With r2SCAN, we obtain for the (11-20) surface of Fe6CoRhPt [P-3m1] a work function of 4.83 eV.
Calculations on the (010) surface of ScW2CoB3 [Cmcm] with r2SCAN yield a work function of 3.56 eV.